Simulation summary

* orthorhombic Ge2IrPt (1 0 0) surface [Pmn21], thickness t = 3.6 Å: MACE-MPA-0 (machine-learned potential) surface formation energy 0.88 J m⁻²